Calculated properties

formula, system, theory, remark, result
(21-30)-plane 180° domain wall of wz-GaN, "an IDB* with a kink every 2½ cells, whose step moves those kinks, at -3% biaxial strain across the polar axis", LDA on r²SCAN+rVV10 geometries, not checked against measurements, domain-wall energy 473.8 mJ/m²; domain-wall motion barrier per unit wall area 278.0 mJ/m²
(11-20)-plane 180° domain wall of wz-AlN, "the armchair inversion boundary, at -1% biaxial strain across the polar axis", r²SCAN, not checked against measurements, domain-wall energy 299 mJ/m²; domain-wall motion barrier per unit wall area 337.9 mJ/m²; ΔP (across the wall) 278.8 μC/cm2
the 180° domain wall on (21-30) in wurtzite MgSe, "an IDB* with a kink every 2½ cells, whose step moves those kinks, at +3% biaxial strain across the polar axis", GGA-PBEsol, not checked against measurements, domain-wall energy 60.7 mJ/m²; domain-wall motion barrier per unit wall area 37.4 mJ/m²; ΔP (across the wall) 87.7 μC/cm2
180° polarization domain wall with (110) as its wall plane in ferroelectric tetragonal BaTiO3, at -3% biaxial strain across the polar axis, HSE06 on r²SCAN+rVV10 geometries, not checked against measurements, domain-wall energy 41.8 mJ/m²
(11-20)-plane 180° domain wall of wz-ZnO, "the armchair inversion boundary, at +3% biaxial strain across the polar axis", HSE06 on r²SCAN+rVV10 geometries, not checked against measurements, domain-wall energy 138.2 mJ/m²; domain-wall motion barrier per unit wall area 87.0 mJ/m²
180° domain wall on (10-10) in R3c LiTaO3, "the X wall, at -2% biaxial strain across the polar axis", LDA on r²SCAN+rVV10 geometries, not checked against measurements; the cell's two walls differ, domain-wall energy 92.4 mJ/m²; domain-wall motion barrier per unit wall area 25.8 mJ/m²
the 180° domain wall on (100) in polar orthorhombic (Pca21) HfO2, "with the tetragonal pattern kept and the polar layers in register, strained across the polar axis by 0% along a and +1.5% along b", r²SCAN, not checked against measurements, "domain-wall energy 214.2 mJ/m²; wall-migration barrier for the entire wall advancing one step, each O staying in its own cation tetrahedron 121.9 mJ/m²; polarization change across the domain wall, O staying in its cation tetrahedron 99.7 μC/cm2"
(10-10)-plane 180° domain wall of wz-Al0.667Mg0.167Ti0.167N, "the zigzag inversion boundary IDB*, one random arrangement of 216 sites", PBEsol on r²SCAN+rVV10 geometries, not checked against measurements, domain-wall energy 182 mJ/m²; mean areal energy barrier for flat-wall motion over one step 342 mJ/m²
(11-20)-plane 180° domain wall of wz-BN, the armchair inversion boundary, r²SCAN+rVV10, not checked against measurements, domain-wall energy 953.3 mJ/m²; domain-wall motion barrier per unit wall area 966.4 mJ/m²; field for barrierless sideways motion of the domain wall as a whole at T = 0 K 61 MV/cm; ΔP (across the wall) 426.3 μC/cm2
(21-30)-plane 180° domain wall of wz-InN, "an IDB* with a kink every 2½ cells, whose step moves those kinks, at +4% biaxial strain across the polar axis", GGA-PBEsol, not checked against measurements; one structure has almost no gap, domain-wall energy 177.5 mJ/m²; domain-wall motion barrier per unit wall area 80.1 mJ/m²
180° polarization domain wall with (110) as its wall plane in ferroelectric tetragonal PbTiO3, at -2% biaxial strain across the polar axis, r²SCAN, not checked against measurements, domain-wall energy 281.5 mJ/m²; domain-wall motion barrier per unit wall area 565.1 mJ/m²; ΔP (across the wall) 254.0 μC/cm2
(10-10)-plane 180° domain wall of wz-Al0.741Zn0.130Hf0.130N, "the zigzag inversion boundary IDB*, one random arrangement of 216 sites", PBEsol on r²SCAN+rVV10 geometries, not checked against measurements, domain-wall energy 177 mJ/m²; mean areal energy barrier for flat-wall motion over one step 331 mJ/m²
(31-40)-plane 180° domain wall of wz-ZnS, "an IDB* with a kink every 3½ cells, whose step moves those kinks, at -2% biaxial strain across the polar axis", r²SCAN+rVV10, not checked against measurements, domain-wall energy 223.8 mJ/m²; domain-wall motion barrier per unit wall area 75.0 mJ/m²; field for barrierless sideways motion of the domain wall as a whole at T = 0 K 25 MV/cm; ΔP (across the wall) 136.1 μC/cm2
(31-40)-plane 180° domain wall of wz-MgTe, "an IDB* with a kink every 3½ cells, whose step moves those kinks", GGA-PBEsol, not checked against measurements, domain-wall energy 72 mJ/m²; domain-wall motion barrier per unit wall area 37.7 mJ/m²; ΔP (across the wall) 87.2 μC/cm2
(11-20)-plane 180° domain wall of wz-Al0.583Ga0.417N, "the armchair inversion boundary, one random arrangement of 240 sites", r²SCAN on r²SCAN+rVV10 geometries, not checked against measurements, domain-wall energy 327 mJ/m²; mean areal energy barrier for flat-wall motion over one step 327 mJ/m²
(11-20)-plane 180° domain wall of wz-Al0.333Sc0.333Ga0.333N, "the armchair inversion boundary, one random arrangement of 240 sites", PBEsol on r²SCAN+rVV10 geometries, not checked against measurements, domain-wall energy 193 mJ/m²; mean areal energy barrier for flat-wall motion over one step 180 mJ/m²